Relaxed structures from a DFT study of N on Si's site at the C core of the Frank partial of vacancy type in SiC (P63mc)

They can include metastable forms and reference structures, such as a clean host or a free molecule. Learned potentials proposed many of the starting structures, and made any amorphous part.

The defect in the dipole's cell (C360NSi359, net moment 1 μB), relaxed in r2SCAN:
720
Lattice="15.9459 -19.0004 0.0069 16.0182 19.0004 0.1043 0 0 12.3107" pbc="T T T"
C 15.935 -9.072 0.033
Si 14.177 -8.36 0.027
Si 19.475 -8.439 0.049
Si 10.651 -5.554 0.024
C 14.191 -6.48 0.056
C 19.48 -6.55 0.073
Si 15.978 -5.926 0.072
Si 21.235 -5.87 0.075
C 16.023 -4.055 0.109
C 21.25 -4.002 0.095
C 10.687 -3.681 0.079
Si 17.788 -3.437 0.112
Si 12.521 -3.305 0.114
C 14.297 3.417 0.15
Si 10.769 3.752 0.11
Si 21.251 3.99 0.144
Si 16.036 4.06 0.145
C 10.702 5.606 0.092
Si 7.131 5.722 0.055
C 16.015 5.933 0.116
C 21.279 5.851 0.105
Si 12.468 6.379 0.105
Si 17.774 6.572 0.111
C 7.133 7.636 0.056
C 12.473 8.255 0.087
C 17.771 8.464 0.088
Si 10.663 8.678 0.077
Si 15.995 9.081 0.087
C 17.863 -1.563 0.151
C 12.622 -1.466 0.197
Si 16.121 -0.93 0.162
Si 21.355 -0.915 0.15
C 16.116 0.934 0.189
C 10.91 0.99 0.207
Si 14.379 1.558 0.195
Si 19.537 1.551 0.22
C 19.495 3.422 0.152
Si 10.892 -0.81 0.293
C 21.274 0.915 0.303
Si 6.428 0.241 1.262
C 25.258 0.459 1.346
C 7.986 -3.333 1.436
C 2.629 -2.902 1.45
Si 4.46 -2.307 1.431
C 4.525 -0.361 1.366
Si 0.797 0.322 1.43
C 16.79 -16.755 1.471
C 18.624 -14.205 1.519
C 13.236 -14.036 1.502
Si 15.035 -13.488 1.514
Si 20.414 -13.529 1.542
C 15.043 -11.569 1.544
C 9.733 -11.096 1.521
Si 13.287 -10.819 1.539
C 7.945 -8.386 1.506
Si 11.512 -8.139 1.543
C 6.158 -5.681 1.484
Si 7.962 -5.231 1.474
Si 24.226 -1.105 1.539
C 30.897 -0.306 1.539
Si 27.187 0.531 1.479
C 6.382 2.254 1.481
Si 2.676 2.872 1.471
C 20.404 -11.598 1.569
Si 18.611 -11.001 1.56
C 18.599 -9.1 1.581
C 13.264 -8.925 1.558
C 23.927 -8.756 1.595
Si 16.83 -8.457 1.579
Si 22.12 -8.313 1.593
C 16.841 -6.566 1.607
C 22.117 -6.443 1.61
C 11.512 -6.254 1.563
Si 18.608 -5.939 1.615
Si 13.331 -5.82 1.595
Si 23.864 -5.715 1.599
C 18.642 -4.065 1.644
C 13.382 -3.967 1.64
C 23.842 -3.894 1.597
Si 20.392 -3.406 1.642
Si 9.804 -3.029 1.641
Si 25.495 -2.978 1.591
C 29.109 -2.933 1.566
C 27.368 2.521 1.563
Si 29.191 3.027 1.576
Si 8.1 3.192 1.573
Si 23.88 3.801 1.576
C 8.066 5.148 1.574
C 23.936 5.648 1.589
Si 25.757 6.006 1.603
Si 9.787 6.081 1.625
Si 20.418 6.508 1.642
C 9.802 7.97 1.615
Si 7.988 8.363 1.593
C 15.126 8.424 1.629
C 20.419 8.391 1.621
Si 23.996 8.725 1.611
Si 13.332 8.942 1.624
Si 18.657 9.077 1.623
C 13.32 10.842 1.603
C 18.641 10.974 1.604
Si 11.511 11.297 1.597
Si 22.2 11.412 1.606
Si 16.858 11.634 1.602
C 11.495 13.213 1.587
C 16.84 13.556 1.583
Si 13.216 14.088 1.579
Si 18.638 14.173 1.58
Si 14.972 16.755 1.556
Si 15.169 -3.41 1.651
C 15.251 -1.544 1.694
C 20.485 -1.545 1.683
Si 13.517 -0.904 1.722
Si 18.724 -0.937 1.692
C 13.504 0.937 1.718
C 18.69 0.928 1.748
Si 16.952 1.564 1.724
C 11.675 3.335 1.686
C 16.897 3.44 1.688
C 22.095 3.359 1.687
Si 13.41 3.992 1.683
Si 18.643 4.056 1.686
C 13.375 5.843 1.651
C 18.644 5.932 1.654
Si 15.129 6.538 1.65
Si 11.745 1.519 1.771
C 9.864 -1.195 1.853
Si 22.167 1.514 1.88
C 8.686 -0.314 2.356
C 7.242 -0.669 2.708
Si 24.48 1.275 2.832
Si 7.13 -2.579 2.939
Si 3.578 0.298 2.925
C 14.045 -16.692 3.006
Si 15.879 -16.099 3.015
C 15.918 -14.174 3.048
Si 12.385 -13.296 3.046
Si 8.845 -7.85 3.047
C 8.827 -5.953 3.031
Si 5.294 -4.971 3.016
C 5.311 -3.047 2.983
C 1.724 -0.328 2.96
C 28.061 -0.269 3.041
C 3.6 2.23 3
Si 5.425 2.894 3.021
Si 17.718 -13.56 3.061
C 17.719 -11.639 3.092
C 12.386 -11.381 3.073
Si 15.944 -10.969 3.088
Si 21.273 -10.9 3.113
Si 10.639 -10.566 3.064
C 15.935 -9.072 3.11
C 21.256 -9.008 3.127
C 10.601 -8.674 3.076
Si 14.177 -8.361 3.104
Si 19.476 -8.441 3.126
Si 24.798 -8.046 3.135
C 14.19 -6.481 3.131
C 24.799 -6.174 3.136
Si 15.977 -5.926 3.148
Si 10.655 -5.574 3.11
Si 26.52 -5.27 3.132
Si 22.988 -3.319 3.135
C 26.491 -3.339 3.127
Si 28.157 -2.334 3.1
C 23.152 -1.422 3.11
Si 29.964 0.356 3.075
C 24.701 3.093 3.094
Si 26.546 3.326 3.112
C 5.396 4.856 3.069
C 26.604 5.249 3.137
Si 7.141 5.705 3.11
Si 23.077 6.33 3.14
C 7.138 7.625 3.121
C 23.079 8.205 3.149
C 10.664 10.559 3.136
C 21.302 10.843 3.147
C 15.975 10.981 3.144
Si 14.175 11.552 3.139
Si 19.532 11.579 3.143
C 14.146 13.494 3.121
C 19.514 13.491 3.124
Si 15.927 14.187 3.118
C 15.902 16.116 3.098
Si 17.727 16.748 3.089
C 19.48 -6.551 3.15
Si 21.235 -5.87 3.152
C 16.021 -4.055 3.183
C 21.25 -4.002 3.172
C 10.701 -3.714 3.169
Si 17.787 -3.437 3.188
Si 12.538 -3.332 3.191
C 17.86 -1.562 3.224
Si 16.116 -0.933 3.233
Si 21.354 -0.915 3.227
C 8.998 2.85 3.178
C 14.291 3.412 3.225
C 19.495 3.421 3.229
Si 10.734 3.75 3.214
Si 21.251 3.99 3.222
Si 16.031 4.057 3.221
C 10.693 5.606 3.179
C 16.012 5.93 3.194
C 21.279 5.851 3.183
Si 12.462 6.376 3.185
Si 17.773 6.571 3.189
C 12.471 8.254 3.166
C 17.77 8.463 3.166
Si 10.662 8.676 3.153
Si 21.322 8.954 3.157
Si 15.994 9.078 3.164
C 12.668 -1.505 3.267
Si 10.952 -0.87 3.334
C 16.099 0.933 3.254
Si 14.356 1.553 3.258
Si 19.537 1.551 3.295
C 11.016 0.916 3.355
C 21.274 0.915 3.379
Si 9.203 1.02 3.481
Si 6.337 0.187 4.333
C 4.483 -0.375 4.441
C 25.259 0.459 4.423
C 16.789 -16.755 4.548
C 7.987 -3.336 4.512
C 2.618 -2.91 4.53
Si 4.443 -2.325 4.509
Si 0.794 0.321 4.507
Si 2.674 2.872 4.546
C 18.625 -14.205 4.594
C 13.236 -14.037 4.58
Si 15.036 -13.488 4.591
Si 20.417 -13.526 4.616
C 15.044 -11.569 4.621
C 20.406 -11.595 4.645
C 9.733 -11.096 4.6
Si 18.612 -11 4.637
Si 13.288 -10.82 4.617
C 13.266 -8.927 4.636
C 7.945 -8.388 4.586
Si 11.513 -8.145 4.624
C 11.516 -6.264 4.647
C 6.158 -5.684 4.562
Si 7.964 -5.235 4.556
C 29.108 -2.934 4.644
Si 24.226 -1.105 4.616
C 30.895 -0.307 4.617
Si 27.187 0.531 4.557
C 6.354 2.267 4.555
C 27.368 2.521 4.641
Si 14.971 16.754 4.634
C 18.599 -9.099 4.658
C 23.924 -8.756 4.671
Si 16.829 -8.456 4.656
Si 22.119 -8.312 4.67
C 16.84 -6.566 4.684
C 22.116 -6.442 4.687
Si 18.607 -5.938 4.692
Si 13.335 -5.828 4.676
Si 23.864 -5.715 4.676
C 18.64 -4.064 4.72
C 13.39 -3.978 4.724
C 23.842 -3.894 4.675
Si 15.175 -3.415 4.73
Si 20.392 -3.406 4.719
Si 9.805 -3.013 4.709
Si 25.495 -2.978 4.669
Si 29.191 3.026 4.654
Si 8.041 3.295 4.689
Si 23.88 3.801 4.654
C 8.037 5.206 4.678
C 23.936 5.647 4.667
C 13.375 5.842 4.729
C 18.643 5.931 4.731
Si 25.757 6.005 4.681
Si 9.781 6.095 4.709
Si 15.129 6.537 4.728
Si 20.417 6.507 4.72
C 9.8 7.979 4.695
Si 7.985 8.363 4.668
C 15.126 8.423 4.707
C 20.419 8.389 4.701
Si 23.996 8.724 4.69
Si 13.332 8.942 4.701
Si 18.656 9.075 4.703
C 13.32 10.841 4.681
C 18.64 10.972 4.687
Si 11.51 11.296 4.674
Si 22.199 11.41 4.685
Si 16.856 11.631 4.681
C 11.495 13.212 4.664
C 16.836 13.552 4.662
Si 13.216 14.087 4.657
Si 18.632 14.166 4.658
C 15.265 -1.55 4.774
C 20.484 -1.545 4.759
Si 13.536 -0.912 4.801
Si 18.723 -0.937 4.768
C 13.553 0.929 4.817
C 18.686 0.927 4.82
Si 16.947 1.562 4.795
C 11.68 3.323 4.763
C 16.896 3.439 4.762
C 22.095 3.359 4.765
Si 13.411 3.991 4.76
Si 18.643 4.055 4.762
C 9.935 -1.18 4.913
Si 11.813 1.508 4.866
Si 22.166 1.513 4.957
C 8.752 -0.079 5.173
C 7.28 -0.57 5.73
Si 24.479 1.275 5.909
Si 7.172 -2.518 6.002
C 1.719 -0.328 6.04
Si 3.566 0.297 6.008
C 14.045 -16.692 6.084
Si 15.879 -16.099 6.093
C 15.918 -14.174 6.125
Si 17.719 -13.559 6.138
Si 12.385 -13.295 6.124
Si 10.639 -10.566 6.143
Si 8.846 -7.848 6.126
C 8.83 -5.951 6.11
Si 5.308 -4.953 6.093
C 5.339 -3.012 6.058
C 28.061 -0.27 6.119
C 3.592 2.23 6.079
Si 5.411 2.899 6.1
C 5.389 4.864 6.15
C 17.721 -11.639 6.169
C 12.386 -11.381 6.151
Si 15.945 -10.969 6.166
Si 21.267 -10.89 6.192
C 15.935 -9.072 6.188
C 21.252 -9.001 6.204
C 10.601 -8.674 6.157
Si 14.177 -8.362 6.183
Si 19.473 -8.437 6.204
Si 24.797 -8.046 6.213
C 14.191 -6.483 6.213
C 19.478 -6.548 6.228
C 24.798 -6.174 6.214
Si 15.978 -5.927 6.227
Si 21.233 -5.869 6.229
Si 10.657 -5.568 6.186
Si 26.52 -5.27 6.21
C 21.249 -4.002 6.249
C 10.702 -3.704 6.242
Si 22.988 -3.319 6.213
C 26.491 -3.339 6.205
Si 28.157 -2.334 6.178
C 23.151 -1.422 6.187
Si 29.964 0.356 6.154
C 24.7 3.093 6.171
Si 26.546 3.326 6.19
C 26.604 5.249 6.215
Si 7.121 5.743 6.203
Si 23.077 6.33 6.218
C 7.129 7.65 6.206
C 23.079 8.205 6.228
C 12.471 8.255 6.244
C 17.77 8.463 6.246
Si 10.662 8.681 6.232
Si 21.323 8.955 6.236
Si 15.994 9.079 6.243
C 10.663 10.562 6.214
C 21.303 10.845 6.227
C 15.974 10.981 6.223
Si 14.174 11.553 6.217
Si 19.537 11.584 6.221
C 14.145 13.494 6.199
C 19.524 13.503 6.201
Si 15.926 14.187 6.197
C 15.9 16.116 6.177
Si 17.724 16.747 6.169
C 16.024 -4.056 6.264
Si 17.789 -3.438 6.267
Si 12.541 -3.331 6.268
C 17.866 -1.564 6.304
C 12.685 -1.505 6.347
Si 16.126 -0.934 6.314
Si 21.353 -0.915 6.304
C 16.121 0.931 6.337
Si 14.387 1.553 6.344
C 8.994 2.868 6.255
C 14.298 3.413 6.301
C 19.494 3.421 6.305
Si 10.738 3.751 6.29
Si 21.251 3.989 6.299
Si 16.036 4.058 6.297
C 10.693 5.609 6.256
C 16.015 5.931 6.271
C 21.279 5.851 6.26
Si 12.462 6.378 6.263
Si 17.774 6.571 6.267
Si 10.975 -0.864 6.408
C 11.043 0.925 6.44
Si 19.535 1.55 6.37
C 21.272 0.915 6.455
Si 9.224 1.033 6.569
Si 6.362 0.229 7.407
C 4.499 -0.36 7.515
C 25.259 0.459 7.501
C 16.788 -16.755 7.628
C 6.164 -5.673 7.639
Si 7.968 -5.219 7.63
C 7.995 -3.311 7.584
C 2.627 -2.903 7.606
Si 4.455 -2.308 7.585
Si 0.796 0.322 7.589
Si 27.187 0.531 7.635
C 6.357 2.285 7.632
Si 2.671 2.873 7.627
C 18.624 -14.204 7.674
C 13.236 -14.036 7.657
Si 15.036 -13.488 7.669
Si 20.412 -13.522 7.697
C 15.044 -11.568 7.699
C 20.405 -11.592 7.724
C 9.733 -11.096 7.678
Si 18.61 -10.999 7.715
Si 13.288 -10.818 7.695
C 18.598 -9.098 7.736
C 13.265 -8.924 7.715
Si 16.829 -8.456 7.735
C 7.945 -8.383 7.665
Si 22.117 -8.31 7.749
Si 11.512 -8.138 7.703
C 11.514 -6.253 7.728
Si 25.495 -2.978 7.746
C 29.109 -2.933 7.723
Si 24.225 -1.105 7.694
C 30.896 -0.306 7.697
C 27.368 2.521 7.718
Si 29.191 3.027 7.732
Si 23.88 3.8 7.731
C 23.935 5.647 7.745
C 11.495 13.213 7.742
C 16.84 13.556 7.739
Si 13.216 14.088 7.735
Si 18.637 14.173 7.735
Si 14.972 16.755 7.713
C 23.923 -8.752 7.751
C 16.84 -6.566 7.763
C 22.115 -6.441 7.765
Si 18.607 -5.938 7.771
Si 13.334 -5.824 7.756
Si 23.863 -5.715 7.754
C 18.641 -4.064 7.8
C 13.39 -3.974 7.805
C 23.841 -3.894 7.752
Si 15.176 -3.414 7.81
Si 20.392 -3.406 7.798
Si 9.812 -2.997 7.784
C 20.485 -1.545 7.838
Si 18.725 -0.938 7.848
Si 8.043 3.319 7.76
C 11.692 3.334 7.835
C 16.901 3.439 7.84
C 22.094 3.359 7.842
Si 13.421 3.997 7.835
Si 18.646 4.056 7.84
C 8.032 5.224 7.756
C 13.379 5.847 7.806
C 18.645 5.932 7.809
Si 25.757 6.006 7.759
Si 9.781 6.102 7.785
Si 15.132 6.54 7.806
Si 20.418 6.509 7.797
C 9.799 7.983 7.772
Si 7.983 8.37 7.751
C 15.127 8.425 7.785
C 20.42 8.391 7.779
Si 23.996 8.726 7.769
Si 13.332 8.944 7.779
Si 18.657 9.078 7.78
C 13.32 10.843 7.759
C 18.642 10.976 7.764
Si 11.51 11.298 7.752
Si 22.202 11.417 7.762
Si 16.858 11.634 7.758
C 15.272 -1.55 7.854
Si 13.547 -0.908 7.88
C 13.575 0.934 7.896
C 18.694 0.927 7.901
Si 11.841 1.522 7.938
Si 16.958 1.562 7.877
C 9.947 -1.166 7.983
Si 22.165 1.513 8.034
C 8.768 -0.062 8.231
C 7.291 -0.545 8.81
Si 24.479 1.275 8.986
C 5.346 -3.001 9.134
Si 7.177 -2.498 9.076
C 1.731 -0.325 9.12
Si 3.587 0.303 9.089
C 14.045 -16.691 9.162
Si 15.879 -16.099 9.172
C 15.918 -14.173 9.204
Si 17.718 -13.559 9.217
Si 12.385 -13.295 9.201
C 17.72 -11.639 9.248
C 12.385 -11.38 9.229
Si 15.944 -10.968 9.244
Si 10.639 -10.564 9.22
C 10.6 -8.671 9.233
Si 8.847 -7.84 9.203
C 8.83 -5.936 9.188
Si 5.313 -4.943 9.17
C 28.061 -0.269 9.197
Si 29.965 0.356 9.232
C 3.596 2.235 9.158
Si 5.413 2.909 9.178
C 24.7 3.093 9.249
C 5.39 4.869 9.229
Si 17.732 16.751 9.248
Si 21.268 -10.892 9.273
C 15.935 -9.071 9.267
C 21.253 -9.002 9.283
Si 14.177 -8.36 9.262
Si 19.473 -8.438 9.282
Si 24.798 -8.044 9.292
C 14.191 -6.479 9.293
C 19.479 -6.549 9.306
C 24.798 -6.173 9.292
Si 15.978 -5.926 9.306
Si 21.234 -5.869 9.308
Si 10.654 -5.549 9.269
Si 26.52 -5.269 9.288
C 16.023 -4.055 9.344
C 21.25 -4.002 9.328
C 10.696 -3.673 9.329
Si 17.789 -3.437 9.346
Si 12.539 -3.318 9.347
Si 22.988 -3.319 9.291
C 26.491 -3.339 9.283
Si 28.157 -2.333 9.256
C 23.152 -1.422 9.265
C 9.011 2.891 9.303
Si 26.546 3.326 9.267
C 26.604 5.249 9.293
C 10.698 5.616 9.33
Si 7.124 5.737 9.29
C 16.018 5.933 9.348
C 21.279 5.851 9.338
Si 23.077 6.331 9.295
Si 12.466 6.382 9.339
Si 17.776 6.573 9.344
C 7.132 7.646 9.292
C 23.079 8.206 9.305
C 12.472 8.258 9.321
C 17.772 8.465 9.323
Si 10.662 8.682 9.31
Si 21.323 8.959 9.314
Si 15.995 9.081 9.32
C 10.663 10.563 9.293
C 21.305 10.85 9.304
C 15.976 10.984 9.301
Si 14.175 11.554 9.295
Si 19.539 11.589 9.299
C 14.147 13.495 9.277
C 19.529 13.509 9.279
Si 15.93 14.189 9.275
C 15.905 16.119 9.255
C 17.865 -1.564 9.385
C 12.684 -1.494 9.424
Si 16.124 -0.933 9.397
Si 21.355 -0.915 9.383
C 16.129 0.931 9.418
Si 14.398 1.556 9.424
C 14.307 3.415 9.377
C 19.495 3.421 9.384
Si 10.751 3.763 9.358
Si 21.251 3.99 9.377
Si 16.042 4.06 9.375
Si 10.98 -0.835 9.483
C 11.06 0.947 9.496
C 21.274 0.915 9.535
Si 19.537 1.55 9.451
Si 9.246 1.075 9.612
Si 6.398 0.267 10.506
C 4.53 -0.354 10.599
C 25.258 0.459 10.579
C 16.791 -16.754 10.706
C 13.236 -14.036 10.735
Si 15.035 -13.488 10.747
C 7.945 -8.382 10.739
C 6.168 -5.665 10.716
Si 7.97 -5.205 10.711
C 7.992 -3.289 10.665
C 2.636 -2.897 10.685
Si 4.469 -2.299 10.665
Si 0.8 0.323 10.666
Si 27.187 0.531 10.712
C 6.365 2.294 10.703
Si 2.675 2.873 10.706
C 18.624 -14.204 10.753
Si 20.414 -13.526 10.778
C 15.043 -11.568 10.777
C 20.405 -11.595 10.804
C 9.732 -11.095 10.755
Si 18.611 -11 10.794
Si 13.287 -10.818 10.772
C 18.598 -9.099 10.814
C 13.264 -8.924 10.792
C 23.925 -8.753 10.83
Si 16.83 -8.456 10.812
Si 22.119 -8.311 10.827
Si 11.512 -8.137 10.778
C 16.841 -6.566 10.841
C 22.116 -6.442 10.843
C 11.514 -6.252 10.8
Si 18.608 -5.938 10.849
Si 13.332 -5.817 10.834
Si 23.864 -5.714 10.832
C 23.842 -3.894 10.83
Si 25.495 -2.978 10.824
C 29.11 -2.933 10.8
Si 24.226 -1.105 10.772
C 30.898 -0.305 10.774
C 27.368 2.522 10.796
Si 29.191 3.027 10.81
Si 8.07 3.289 10.825
Si 23.88 3.801 10.809
C 8.045 5.2 10.844
C 23.936 5.648 10.822
Si 25.757 6.006 10.836
Si 7.985 8.367 10.832
Si 23.996 8.727 10.845
C 13.32 10.843 10.837
C 18.643 10.979 10.841
Si 11.511 11.298 10.83
Si 22.204 11.422 10.84
Si 16.86 11.636 10.836
C 11.495 13.214 10.82
C 16.844 13.559 10.817
Si 13.217 14.089 10.813
Si 18.642 14.178 10.813
Si 14.973 16.756 10.79
C 18.642 -4.064 10.878
C 13.384 -3.963 10.885
Si 15.172 -3.411 10.889
Si 20.393 -3.406 10.876
Si 9.793 -2.939 10.87
C 15.259 -1.547 10.937
C 20.486 -1.545 10.917
Si 18.726 -0.937 10.927
C 11.71 3.339 10.899
C 16.899 3.441 10.921
C 22.095 3.359 10.921
Si 13.431 4.002 10.908
Si 18.645 4.056 10.919
C 13.384 5.85 10.881
C 18.645 5.932 10.887
Si 9.786 6.098 10.863
Si 15.134 6.542 10.882
Si 20.418 6.509 10.875
C 9.8 7.98 10.85
C 15.128 8.427 10.862
C 20.42 8.392 10.855
Si 13.333 8.944 10.857
Si 18.658 9.08 10.858
Si 13.529 -0.903 10.966
C 13.579 0.934 10.973
C 18.693 0.928 10.982
Si 11.855 1.527 10.997
Si 16.956 1.564 10.96
C 9.919 -1.069 11.067
Si 22.166 1.513 11.113
C 8.832 0.169 11.353
C 7.38 -0.431 11.94
Si 24.479 1.275 12.064
C 14.045 -16.691 12.239
Si 15.879 -16.099 12.249
Si 5.321 -4.936 12.249
C 5.365 -2.981 12.214
Si 7.209 -2.464 12.173
C 1.733 -0.325 12.195
Si 3.592 0.3 12.169
C 3.603 2.232 12.237
C 15.917 -14.173 12.281
Si 17.718 -13.559 12.295
Si 12.385 -13.295 12.279
C 17.719 -11.639 12.325
C 12.385 -11.381 12.306
Si 15.944 -10.969 12.321
Si 10.639 -10.564 12.297
C 10.6 -8.672 12.309
Si 8.846 -7.845 12.279
C 8.828 -5.945 12.262
Si 28.158 -2.333 12.333
C 23.152 -1.422 12.343
C 28.061 -0.269 12.274
Si 29.965 0.356 12.308
N 9.469 1.223 12.332
C 9.093 2.711 12.329
Si 5.426 2.895 12.26
C 24.7 3.093 12.327
Si 26.546 3.326 12.345
C 5.394 4.858 12.31
C 15.905 16.119 12.331
Si 17.732 16.751 12.324
Si 21.27 -10.895 12.35
C 21.255 -9.005 12.36
Si 24.799 -8.046 12.37
C 24.799 -6.174 12.37
Si 26.52 -5.27 12.365
Si 22.988 -3.319 12.369
C 26.492 -3.339 12.36
C 26.604 5.249 12.37
Si 23.077 6.331 12.373
C 23.079 8.206 12.381
Si 21.323 8.957 12.389
C 10.664 10.56 12.37
C 21.305 10.847 12.378
C 15.975 10.983 12.378
Si 14.175 11.554 12.372
Si 19.541 11.59 12.376
C 14.147 13.495 12.354
C 19.534 13.514 12.357
Si 15.929 14.19 12.351
